Calculated properties

| crystal | space group | case | theory | remark | result |
|---|---|---|---|---|---|
| Ca2RuO4 | No. 139 | - | WC | - | density of states within about 0.2 eV of the Fermi level 0.457 states/eV per atom |
| AuCd-type NbPt | - | - | DFT-PBEsol | - | density of states within about 0.2 eV of the Fermi level 0.833 states/eV per atom; mean Fermi velocity 4.139 10⁵ m/s |
| ScMo5 | No. 12 | - | HISS | - | density of states within about 0.2 eV of the Fermi level 0.520 states/eV per atom |
| Y2CrNiGe4 | No. 38 | - | DFT-r2SCAN | not the ground state | density of states within about 0.2 eV of the Fermi level 0.373 states/eV per atom; spin polarisation near the Fermi level -4.02 %; largest spin moment on one atom 3.339 μB |
| Ag2Se3 | No. 71 | lattice parameters set to Ag2Te3 values | DFT-PBEsol | - | density of states within about 0.2 eV of the Fermi level 0.669 states/eV per atom |
| W6PtRh | P4/mmm | +2% uniaxial strain along [001] | DFT-PBEsol | - | density of states within about 0.2 eV of the Fermi level 0.885 states/eV per atom; energy relative to the unstrained cell 3.724 meV/atom; uniaxial stress, positive in tension 3.884 GPa |
| Mn5Au3 | No. 123 | - | MS1 | not the ground state | density of states within about 0.2 eV of the Fermi level 0.514 states/eV per atom; spin polarisation near the Fermi level -33.27 %; largest spin moment on one atom 4.055 μB |
| TiSe2 | No. 186 | - | LDA+SOC | - | density of states within about 0.2 eV of the Fermi level 0.364 states/eV per atom |
| Ta5WCr4 | No. 123 | - | DFT-r2SCAN | - | density of states within about 0.2 eV of the Fermi level 0.992 states/eV per atom |
| WSb2 | No. 58 | - | DFT-r2SCAN | - | density of states within about 0.2 eV of the Fermi level 0.739 states/eV per atom |
| Y3PtCd2 | No. 164 | - | SCAN | - | density of states within about 0.2 eV of the Fermi level 0.552 states/eV per atom |
| Ti2Se | No. 194 | - | DFT-HSE06 | - | density of states within about 0.2 eV of the Fermi level 0.432 states/eV per atom; shear modulus (Hill average) 54.27 GPa; Young's modulus (Hill average) 142.7 GPa; elastic constant C11 158.3 GPa; elastic constant C12 112.9 GPa; elastic constant C13 87.36 GPa |
| Ta2W3Al2 | No. 166 | - | HSEsol+SOC | - | density of states within about 0.2 eV of the Fermi level 0.459 states/eV per atom |
| Co2Ni2AgAl5 | No. 10 | - | optB88-vdW | - | density of states within about 0.2 eV of the Fermi level 0.494 states/eV per atom |
| V2TeSe6 | No. 162 | - | BEEF-vdW | - | density of states within about 0.2 eV of the Fermi level 1.075 states/eV per atom; spin polarisation near the Fermi level 91.67 %; largest spin moment on one atom 1.409 μB |
| CoIn6 | No. 123 | -1% axial strain in the [100] direction | DFT-HSE06 | - | density of states within about 0.2 eV of the Fermi level 0.487 states/eV per atom; energy relative to the unstrained cell 0.555 meV/atom; uniaxial stress, positive in tension -0.743 GPa |
| Heusler Ni2CuSn | - | - | DFT-PBEsol | - | density of states within about 0.2 eV of the Fermi level 0.535 states/eV per atom; mean Fermi velocity 6.257 10⁵ m/s |
| Sr2LiAuIn4 | No. 38 | - | AM05 | - | density of states within about 0.2 eV of the Fermi level 0.433 states/eV per atom |
| Sc2SbSe | R-3m | -3.6% biaxial strain in the (11-20) plane, other dimensions held | r2SCAN-L | - | density of states within about 0.2 eV of the Fermi level 0.476 states/eV per atom; mean Fermi velocity 4.908 10⁵ m/s |
| Pb2RuTaO6 | P4/mmm | +2% biaxial strain in the (110) plane, other dimensions held | AM05 | - | density of states within about 0.2 eV of the Fermi level 0.339 states/eV per atom; spin polarisation near the Fermi level -30.59 %; largest spin moment on one atom 0.640 μB |
| Sr2Au2Bi | No. 71 | - | HSEsol | - | density of states within about 0.2 eV of the Fermi level 0.365 states/eV per atom |
| Hf3IrPdIn3 | P-6 | on the lattice of Ti3IrPdIn3 | MS-B86bl | - | density of states within about 0.2 eV of the Fermi level 0.469 states/eV per atom |
| A15 Mo3Si | Pm-3n | -1.5% uniaxial strain along [001] | DFT-r2SCAN | doubtful | density of states within about 0.2 eV of the Fermi level 0.468 states/eV per atom |
| PrFeSiGe | No. 38 | uniaxially strained by -3% along [001], zero transverse strain | DFT-PBEsol | - | density of states within about 0.2 eV of the Fermi level 1.736 states/eV per atom; spin polarisation near the Fermi level 70.14 %; largest spin moment on one atom 1.943 μB; energy relative to the unstrained cell 9.676 meV/atom; uniaxial stress, positive in tension -6.389 GPa |